{"compound": "thermal ALD of TiSi2 on silicon-terminated TiSi2(111) (C54 structure) with Ti(C6H6)2 as the precursor followed by Si3H8 as the co-reactant", "system": "doses: 10 Pa for 2 s then 100 Pa for 10 s, with 5 s purges", "method": "a mean-field microkinetic model on rev-vdW-DF2 (worse than guessing on published processes)", "remark": "this model missed its lab check; the model has no sink for the precursor's carbon, so any that stays limits growth; saturation is unsure, as dense layers rebuild the surface; no growth of TiSi2, with solid SiC favoured; that may be false, as this functional puts deposition too far uphill; the lack of growth may be false, as a ligand can't leave in the model", "net GPC (Si, 100 °C) [atoms/nm²]": 0.00, "net GPC (Ti, 100 °C) [atoms/nm²]": 0.00}